1. AuLu₂Zn (No. 6): PBEsol volume 21.1 Å³ per atom
2. AgTiZr (No. 107): optPBE-vdW volume 19.5 Å³ per atom
3. BaBiNaO₆W (No. 216): vdW-DF2 volume 16.2 Å³ per atom
4. Ba₂Ca₃Ge (No. 166): SCAN+rVV10 volume 39.8 Å³ per atom
5. Ca2SrBr6 (P-62m): MACE-MPA-0+D3(BJ) (machine-learned potential) volume 27.9 Å³ per atom
6. Ba5Ga (P4/mmm): PBEsol volume 48.7 Å³ per atom
7. V2Fe (Fmmm): PBEsol volume 11.9 Å³ per atom
8. AlBN₂ (No. 8), (010)-plane biaxial strain: -0.5%: LDA volume 8.4 Å³ per atom
9. NNbV₂ (No. 12): r2SCAN+SOC volume 12.4 Å³ per atom
10. Cs₄Pt₂S₂SeTe (No. 8), pressure: 8 GPa: PET-OMAD-S (machine-learned potential) volume 25.8 Å³ per atom
11. BCu₂GaTe₄ (No. 82), [100] axis strained uniaxially by -0.5%: r2SCAN+D4 volume 24.1 Å³ per atom
12. La6Sb3SeS2 (C2/m): PBEsol volume 29.8 Å³ per atom
13. Pt₂RhZn (No. 123): SCAN volume 14.0 Å³ per atom
14. ordered HfTe₀.₇₅Se₀.₂₅ (No. 107): rVV10 volume 24.9 Å³ per atom
15. HfNiCuIn (F-43m): HSEsol volume 15.2 Å³ per atom
16. NbMo6 (R-3m): GAM volume 16.0 Å³ per atom
17. AuH₅Rb₂ (No. 107), (001)-plane biaxial strain: +1.2%: HISS+SOC volume 20.1 Å³ per atom
18. PbSeSn₄Te₄ (No. 107), (100)-plane biaxial strain: +3%: HSE06 volume 33.4 Å³ per atom
19. chalcopyrite MgSiAs2 (I-42d), +3% biaxial strain in the (001) plane: r²SCAN volume 23.7 Å³ per atom
20. Fe₃Ge₃Hf₂Ru₃Ti (No. 44): vdW-DF2 volume 15.0 Å³ per atom
21. Sr2Lu2Cu2Se3S3 (Cm): r²SCAN volume 22.4 Å³ per atom
22. Sn2GeSi5 (R3m): HISS volume 23.4 Å³ per atom
23. ordered Zn₀.₇₅Hg₀.₂₅S (No. 38): r²SCAN volume 22.1 Å³ per atom
24. CdP₂Si chalcopyrite: r²SCAN volume 21.2 Å³ per atom